Simulation summary

1. pristine monoclinic HfO2(001), surface Hf atom (bonded to 4 O, and to O of the adsorbate; 0.9 Å below the adsorbate-free surface's top heavy atom) beside intact adsorbed H2O2, adsorbed at an areal density of 0.95/nm²: r2SCAN+rVV10 (remark: the surface is metastable, as it has a lower form; at best metastable, as a reacted form is lower; a bond of the surface opens) shortest Hf–O bond 1.91 Å, longest Hf-O bond distance 2.09 Å, length of the Hf-O bond to the adsorbed species 2.19 Å
2. CH3-functionalized a-SiO2 with 4.1 Si-CH3 sites per nm², Hf atom (in C12H28HfO4; bonded to 4 O, and to O of the surface) of reacted Hf(OiPr)4 (split into C9H21HfO3 (on O) and C3H7O (on Si)), adsorbed at an areal density of 0.34/nm²: r2SCAN+rVV10 (remark: one small patch, and a learned potential made the glass; other products may be lower) shortest Hf–O bond 1.93 Å, longest Hf-O bond distance 2.54 Å, r(Hf_ads–O_surf) 2.00 Å, height above the topmost non-hydrogen atom of the adsorbate-free surface 1.0 Å